{"compound": "tetragonal CsSnBr3", "space_group": "No. 140", "system": "keeping the CsPbBr3 lattice", "method": "HSE06", "theoretical band gap [eV]": 1.29}
{"compound": "Ga3BP4", "space_group": "P-4m2", "method": "HSE06", "theoretical band gap [eV]": 1.44}
{"compound": "rhombohedral Al3GaS3Se3", "space_group": "No. 146", "method": "SevenNet-l3i5 (machine-learned potential)", "bulk modulus [GPa]": 85}
{"compound": "open-framework Si (Si24)", "space_group": "Cmcm", "system": "-0.8% uniaxial strain along [010]", "method": "GFN1-xTB (tight binding)", "energy relative to the unstrained cell [meV/atom]": 0.602, "uniaxial stress, positive in tension [GPa]": -1.016}
{"compound": "hexagonal Nb4RuAlC2", "space_group": "No. 187", "method": "HSE06", "theoretical band gap [eV]": 0.00}
{"compound": "tetragonal AlGaTe5", "space_group": "No. 82", "method": "vdW-DF-C09", "volume [Å³ per atom]": 30.8}
{"compound": "orthorhombic GaAlB2N4", "space_group": "No. 38", "method": "r2SCAN", "lowest optical phonon at the zone centre (negative if imaginary) [cm⁻¹]": 198.6, "mean lattice thermal conductivity at 300 K [W/(m K)]": 60.67, "mean lattice thermal conductivity at 300 K with a single isotope of each element [W/(m K)]": 63.96}
{"compound": "orthorhombic ordered W0.5Mo0.5O2", "space_group": "No. 65", "system": "-1.5% [001] uniaxial strain", "method": "TPSS", "density of states within about 0.2 eV of the Fermi level [states/eV per atom]": 0.269}